DFT results

At the r2SCAN+rVV10 with HSE06 band edges level, a missing I atom (v_I) in HfI4 (space group C2/c, monoclinic) (site 8f at 0.05 0.37 0.12) shows a FWHM at room temperature of the luminescence from hole capture by a centre of charge 0 of 0.42 eV.